DFT results

crystal, symmetry, case, theory, remark, result
Ta₄AlC₃ MAX phase, -, r2SCAN-optimized geometry, r2SCAN+SOC + Boltzmann transport with a constant relaxation time, the same calculation in r2SCAN missed its lab check on Hall coefficients for a constant mean free path, "ordinary Hall coefficient for B ∥ a and ωcτ ≪ 1 at 295 K (RH < 0 for electrons) -8.33 ×10⁻¹⁰ m³/C; low-field ordinary Hall coefficient RH at 295 K for B ∥ c -1.11 ×10⁻¹⁰ m³/C; ordinary Hall coefficient R0 in the weak-field limit at 295 K, averaged over directions (negative for electron-like carriers) -5.92 ×10⁻¹⁰ m³/C"
nitrogen incorporated in place of oxygen in the amorphous InGaZnO₄ network, -, "O site, originally CN = 3 with r(O–Ga) = 1.85, 1.86 Å and r(O–Zn) = 2.11 Å", HISS, "a learned potential made the glass; not checked against measurements, and a related check on crystals missed; a single hole may be bound too weakly; one site in one model; includes a lasting rearrangement of the glass", (+/0) level's depth below the conduction band minimum 1.12 eV; (+/0) level relative to the valence band maximum 2.15 eV
gaseous ZnEt(SMe), -, name: ethyl(methanethiolato)zinc, r2SCAN-D4//ωB97X-D3(BJ), not checked against measurements, VIE 8.46 eV; adiabatic ionization potential 8.33 eV; adiabatic electron affinity 0.10 eV; VDE (anion) 1.06 eV
beta-trisilicon tetranitride, -, "titanium incorporated on the silicon sublattice paired with a hydrogen interstitial defect, charge state -2, Cs symmetry", r2SCAN, -, "H–Si separation averaged over 2 neighbours of the defect's hydrogen atom (84-site supercell, single-k-point sampling) 1.745 angstrom; total spin magnetic moment 1 Bohr magnetons"
gadolinium-doped wurtzite GaN (16.7% of cation sites), -, "(0001) layer biaxially strained by -2%, one Ga₄₀Gd₈N₄₈ quasirandom cell, no configurational averaging", PBEsol, not checked against measurements, kt² 1.6 %
complex of Ti_Mo and a nearby H adatom in unsupported monolayer 2H-MoS₂, -, -, r2SCAN+rVV10, the same atoms are lower as another defect; not checked against measurements, "binding energy Eb (neutral defects, energy released on pairing) 1.47 eV"
bare ruthenium(0001), -, "reaction Ru(acac)2(CO)2 → C12H13O6Ru* + H* (by C-H scission; Ru(acac)2(CO)2 = bis(acetylacetonato)dicarbonylruthenium), surface cell area 1.57 nm², p = 10 Pa", transition-state theory on r2SCAN+rVV10, this method missed its lab check on sticking probabilities; the adsorbed molecule has a nearly broken bond; with estimated vibrations, "Arrhenius activation energy of the reaction from the adsorbed state at 250 °C 0.68 eV; log₁₀ of the Arrhenius prefactor for the surface reaction starting from the adsorbed state, in s⁻¹, at 250 °C 12.0; common logarithm of the forward reaction rate coefficient (per second, from the adsorbed state) at 250 °C 5.5"
NiAl, Pm-3m, "Hf migration by the vacancy mechanism, on Al's site, paired with a vacancy of Al, rich limits set by the pure elements or spontaneous vacancies, ignoring other compounds", r2SCAN, this method missed its lab check; an upper bound; diffusion in real samples may be far faster, diffusion activation energy at the equilibrium vacancy concentration under Ni-rich conditions 2.74 eV; diffusion activation energy at the equilibrium vacancy concentration under Al-rich conditions 3.80 eV
FNO adsorbed on α-cristobalite SiO2(101) with 4.9 single silanols per nm², -, "coverage 0.61 per nm², intact", r2SCAN+rVV10, -, "distortion energy of the surface on adsorption 0.24 eV; distortion energy of the adsorbate, E_dist,ads 0.16 eV; adsorbate-surface interaction energy relative to the deformed fragments -0.94 eV; E_ads,nl (nonlocal dispersion part of the adsorption energy) -0.12 eV; ΔZPE of adsorption 0.04 eV; highest harmonic wavenumber of the adsorbate 2080 cm⁻¹"
bare copper(111), -, "RuO4 adsorbed on a full inhibitor layer of ethanethiol (bound by EtSH → C2H5S* + ½ H2; 6.1 per nm²), less one molecule per cell,, surface cell area 1.48 nm², p = 10 Pa", transition-state theory on r2SCAN+rVV10, "not checked against measurements; the inhibitors move aside, over an unknown barrier; with estimated vibrations", "log10 of the equilibrium fractional coverage of the molecular (non-dissociated) precursor state at 250 °C, ignoring its reactions 0.0"
the gas-phase reaction ZnH2 → Zn + H2, -, -, transition-state theory on r2SCAN-D4//PBE0-D3(BJ), not checked against measurements, log10 k∞ (s⁻¹) at 200 °C -19.4; log10 k∞ (s⁻¹) at 300 °C -13.5; log10 k∞ (s⁻¹) at 400 °C -9.3
amorphous oxide with a metal composition of In:Ga:Zn = 10:1:1, -, "In atom (bonded to 5 O at 2.10 to 2.19 Å), quenched sample no. 3, free of defects", LAK on r2SCAN geometries, "such values missed their lab check, which had only other elements; a learned potential made the glass", indium-115 quadrupolar coupling C_Q 87 MHz
gas-phase ligand exchange Ir(acac)(CO)2 + Zn(C2H5)2 → Ir(C2H5)(CO)2 + Zn(C2H5)(acac), -, acac: acetylacetonate, PW6B95-D3(BJ)//ωB97X-D3(BJ), "not checked against measurements; DFT didn't confirm the whole path; part of the path wasn't followed, so the barrier may be higher", H(TS) − ΣH(isolated reactants) at 298 K for the singlet path 23.3 kJ/mol
β-Ga2O3 (C2/m) with F on 5.56% of the O sites (3.2×10²¹ cm⁻³), -, "periodic array of neutral dopants, site beside 3 Ga (1 of them tetrahedral), at the undoped r2SCAN lattice, site symmetry m, no spin-orbit coupling", TASK on r2SCAN geometries, "the same calculation in HSE06 missed its lab check; another form is close in energy, and other methods may prefer it", "Moss–Burstein shift from rigid-band filling of the pure host to the same electron concentration 1.821 eV; optical effective mass for the same electron doping modeled by a rigid Fermi-level shift in the undoped host 0.597 m_e; ħω_p (unscreened, undoped host in the RBA, equal electron density) 2.71 eV"
amorphous oxide with a metal composition of In:Ga:Zn = 1:3:2, -, "Ga atom (bonded to 4 O at 1.83 to 1.87 Å) (the higher in coupling of 2 such), quenched sample no. 5, free of defects", r2SCAN, such values missed their lab check; a learned potential made the glass, ⁷¹Ga QCC (C_Q) 16.2 MHz; asymmetry parameter of the nuclear quadrupole interaction 0.35
tetragonal P42/nmc Hf₀.₅Zr₀.₅O₂ with Ti substituting 6.25% of the cations, -, "epitaxially strained to the (111) plane of the polar phase at +1% biaxial strain, in its own lowest-energy orientation, single Hf₁₅Zr₁₅Ti₂O₆₄ SQS", PBEsol, "the same calculation in r2SCAN+rVV10 missed its lab check; the tetragonal cell is distorted, and is tetragonal only on average", "one third of the trace of the static dielectric tensor at fixed strain 56.6; static permittivity normal to the film at fixed strain, with its fourfold axis at about 55° to the film's normal 57.0; lowest principal low-frequency permittivity at constant strain, electronic plus ionic 20.4; intermediate principal value of the clamped static dielectric tensor 63.2; maximum principal static dielectric constant, strain-clamped 86.1"
H-terminated Si(111) with one H per top-layer Si atom, -, "etch step (*Si)Si(OH)3 + H2O(g) → *SiH + Si(OH)4(g) (H2O breaking the last Si-Si back bond), 1.15 nm^2 surface supercell", transition-state theory on RPBE//r2SCAN+rVV10, r2SCAN+rVV10 missed its lab check on barriers; the reference surface relaxed to a lower form, "log10 of the rate in s⁻¹ at which a free site reacts over the barrier with the gas at 1 Torr, 25 °C -20.0; log10 of the rate in s⁻¹ at which a free site reacts over the barrier with the gas at 1 Torr, 250 °C -10.6; log10 of the rate in s⁻¹ at which a free site reacts over the barrier with the gas at 1 Torr, 600 °C -5.5; log10 of the rate coefficient in s⁻¹ for crossing the activation barrier from the adsorbed state, 25 °C -11.4"
the gas-phase reaction Hf(N(CH3)2)4 + cyclo[NHSiH2NHSiH2] → Hf(NHSiH2NHSiH2N(CH3)2)(N(CH3)2)3, -, second reactant: a molecular model of a silazane ring of two Si; surface modeled: silicon nitride, transition-state theory with Eckart tunneling on ωB97M-V//ωB97X-D3(BJ), "not checked against measurements; a structure keeps a stray imaginary mode; overstated, as the saddle lies below the reactants", log₁₀ of the second-order rate constant (cm³ molecule⁻¹ s⁻¹) in the infinite-pressure limit at 100 °C -9.6; log₁₀ of the second-order rate constant (cm³ molecule⁻¹ s⁻¹) in the infinite-pressure limit at 200 °C -9.7; log₁₀ of the second-order rate constant (cm³ molecule⁻¹ s⁻¹) in the infinite-pressure limit at 300 °C -10.5; log₁₀ of the second-order rate constant (cm³ molecule⁻¹ s⁻¹) in the infinite-pressure limit at 400 °C -11.4
amorphous oxide with a metal composition of In:Ga:Zn = 3:2:1, -, "O atom (bonded to 1 In, 1 Ga and 1 Zn at 1.82 to 2.08 Å), quenched sample no. 1, free of defects", r2SCAN, such values missed their lab check; a learned potential made the glass, ¹⁷O quadrupolar coupling constant C_Q 5.81 MHz; asymmetry parameter of the nuclear quadrupole interaction 0.22
"aqueous reaction Si(NH₂)₃-NHSiH₃ + NH₂O⁻ (Si–N scission, SiN_x cluster model)", -, "3 extra explicit H2O, [etchant] = 1 M, associative pathway", ωB97M-V/SMD//B3LYP-D4, this method missed its lab check, ΔE_elec of the product complex vs. separated reactants -74.4 kJ/mol
"CH₃CH* → CH₂CH* + H* on C49 TiSi₂(021) (Si-terminated, a < c < b setting)", -, -, r2SCAN+rVV10//rev-vdW-DF2, the same calculation in rev-vdW-DF2 missed its lab check, forward activation barrier from the adsorbed reactant 0.60 eV
amorphous InZnO_x (In/Zn = 1/2), -, "interstitial H (charge 0; as H on metal; nearest metals Zn at 1.7 Å, In at 2.0 Å, Zn at 2.3 Å, In at 2.8 Å and In at 2.9 Å)", r2SCAN, not checked against measurements; a learned potential made the glass; the structure isn't a minimum in HSE06; this form is never the stable one in HSE06, "standard deviation of the full EPR spectrum due to In, Ga and H hyperfine splittings 24.3 mT; standard deviation σ of the entire In, Ga and H hyperfine pattern in ESR after removing the nucleus with the largest contribution 11.7 mT; fractional spin participation ratio in a supercell of approximately 160 atoms 0.063"
"N diffusion along the symmetrical [11̄0] tilt boundary (Σ = 3, (112) boundary plane) in body-centred cubic Mo", -, -, PBEsol, the same calculation in r2SCAN missed its lab check, segregation energy referenced to the solute's lowest-energy site in bulk Mo (negative values favor segregation) -1.44 eV
HfF₄(100) plus one HfF₄ unit, -, "ligand transfer F* + Hhfac → hfac* + HF, which hands hfac to the added Hf atom (originally bonded to 6 F), 1.52 nm^2 surface supercell", r2SCAN+rVV10, -, Bader charge of the reacting Hf atom in the activated complex 2.90 e; Bader charge of the reacting F atom in the activated complex -0.75 e; Bader charge of the reacting H atom in the activated complex 0.78 e
Al3Sc, Pm-3m, Zr on Al's site, RPBE + defect scattering theory, not checked against measurements, "residual resistivity increase per at.% of defects, dilute limit 31.8 μΩ cm per at.%"
the gas-phase reaction NH2CH2CH2NH2 → 2 CH2NH2, -, -, ωB97M-V//PBE0-D3(BJ), not checked against measurements, ΔH_rxn at 298 K 310.5 kJ/mol
"cyclo[C(CH)CCCHCH](ad) → CHCCHCHCC(ad) on PtSi(011) (Si-terminated, axes b < a < c)", -, -, r2SCAN+rVV10//rev-vdW-DF2, the same calculation in rev-vdW-DF2 missed its lab check, forward activation barrier from the adsorbed reactant 2.75 eV
hydroxylated α-Al₂O₃(0001) with 15.3 bridging OH/nm², -, "reaction O-H* + O-SiHCl2* → (O)2SiHCl* + HCl (later ligand exchange; following O-H* + SiHCl3 → O-SiHCl2* + HCl; the grafted Si is bonded to one O of the surface), periodic surface cell, 1.37 nm²", rev-vdW-DF2//r2SCAN+rVV10, not checked against measurements, "overall reaction energy, products separated 0.55 eV; E_rxn, adsorbed final state, no desorption 0.26 eV; energy of desorption of the gaseous product 0.29 eV"
β-gallium sesquioxide, -, "arsenic incorporated on the oxygen sublattice, O site with 4 Ga ligands, mean bond length 2.01 Å, net spin moment 0 μB when the charge is +3 and 1 μB when it is +2, metastable geometry at charge +2", HISS + one-dimensional multiphonon theory with HSE06 coupling, "it has rearranged away from the named sites; one charge is never the lowest (negative U); the carrier changes its orbital on the way; from an extrapolated curve; other routes probably dominate; such values missed their lab check badly, and real capture can be far faster", "electron-capture cross section of the +3 charge state at 300 K, direct multiphonon process 1.1e-15 cm²"
"non-polar orthorhombic (Pbcn) HfO2 with Gd on 6.25% of the cation sites, Sc on 6.25% of the cation sites and compensating vacancies on 3.12% of the O sites", -, "stress-free, one quasi-random Hf28Gd2Sc2O62 cell", r2SCAN+rVV10, not checked against measurements, relative energy with respect to the ferroelectric Pca2_1 phase 103.1 meV per formula unit
gas-phase ion-pair formation e⁻ + FeCpEt(CO) → FeCpEt⁻ + CO⁺ + e⁻, -, -, PBE0-D3(BJ)//ωB97X-D3(BJ), not checked against measurements; the double hybrid and the other functionals disagree; a ground state's spin is unsure, reaction threshold energy from thermochemistry at 0 K 14.20 eV
complex of one oxygen vacancy and 2 fluorine atoms near the a-HfO₂/a-InGaZn₄O₇ interface, -, 0.9 angstroms inside the InGaZn₄O₇ (amorphous) from interface 2, HSE06, one site in one model; shallow levels aren't counted, lowest-formation-energy charge state across the whole amorphous InGaZn₄O₇ band gap 0.00 e